Computed values

Q: What does r2SCAN give for a neutral vacancy on the rubidium sublattice (7-fold site) in rubidium rhodium fluoride Rb₃RhF₆ [No. 2] (supercell size: 30 atoms)?
A: The average outward displacement of the defect's nearest neighbors is 0.032 angstrom and the greatest distance moved by any host atom is 1.077 angstrom.

Task: estimate the r2SCAN result for a neutral Mg vacancy in MgAc2O4 [I4/mmm] (35-atom cell) (remark: doubtful: the result may have an error that comes from the set-up or the analysis).
Answer: average outward displacement of the defect's nearest neighbors 0.018 angstrom

Task: estimate the r2SCAN result for neutral antisite chromium on the vanadium sublattice in intermetallic V₂Cr₃ [No. 139] (supercell size: 25 atoms).
Answer: average outward displacement of the defect's nearest neighbors -0.012 angstrom and greatest distance moved by any host atom 0.022 angstrom

Q: What does r2SCAN give for a neutral vacancy on the silicon sublattice in cobalt silicide Co₃Si [No. 221] (supercell size: 32 atoms)?
A: The average outward displacement of the defect's nearest neighbors is -0.015 angstrom and the greatest distance moved by any host atom is 0.015 angstrom.

Q: What does r2SCAN give for a neutral vacancy on the cadmium sublattice in cadmium tin tungsten oxide CdSnWO₆ [No. 102] (supercell size: 36 atoms)?
A: The average outward displacement of the defect's nearest neighbors is 0.066 angstrom and the greatest distance moved by any host atom is 0.127 angstrom.

Task: estimate the r2SCAN result for a neutral vacancy on the aluminum sublattice (site 5 of 5) in In₃Al₅PAs₇ [No. 160] (supercell size: 48 atoms).
Answer: average outward displacement of the defect's nearest neighbors -0.035 angstrom and greatest distance moved by any host atom 0.080 angstrom

Q: What does r2SCAN give for neutral antisite tellurium on the thallium sublattice (next to 12 Te and 2 Tl) in thallium tin telluride Tl₂SnTe₅ [No. 69] (supercell size: 32 atoms)?
A: The average outward displacement of the defect's nearest neighbors is -0.066 angstrom and the greatest distance moved by any host atom is 1.131 angstrom.

Q: What does r2SCAN give for a neutral vacancy on the phosphorus sublattice (site 2 of 4) in InGaPAs [No. 160] (supercell size: 48 atoms)?
A: The average outward displacement of the defect's nearest neighbors is -0.334 angstrom and the greatest distance moved by any host atom is 0.557 angstrom.